V_O with added N near the a-SiO$_2$/a-InGaZnO$_4$ interface, a-InGaZnO$_4$ side of interface 1, d = 2.2 Å
functional: TASK
remark: one site in one model; a metastable level in HSE06; includes a wider rearrangement of the stack; the same calculation in HSE06 missed its lab check
(+2/+1) charge transition level above the VBM of amorphous InGaZnO$_4$: 1.44 eV

an O vacancy with added N near the interface of amorphous Al2O3 on amorphous InGaZnO4, 0.2 Å into the amorphous InGaZnO4 from interface 1
functional: r2SCAN meta-GGA
remark: one site in one model; one charge is only metastable; the glass itself may hold the carrier; includes a wider rearrangement of the stack; the same calculation in HSE06 missed its lab check
(+2/+1) charge transition level above the VBM of amorphous InGaZnO$_4$: 1.69 eV